{"compound": "Sn6STe5", "space_group": "P-3m1", "method": "DFT-LDA", "lowest q = 0 optical phonon frequency ν_opt (minus sign if imaginary) [cm^-1]": 16.17}
{"compound": "TiNbGaAl", "space_group": "Pmmm, orthorhombic", "system": "+2% equibiaxial strain in (100), other strain components zero", "method": "hybrid DFT (HSE06)", "lowest q = 0 optical phonon frequency ν_opt (minus sign if imaginary) [cm^-1]": 161.6}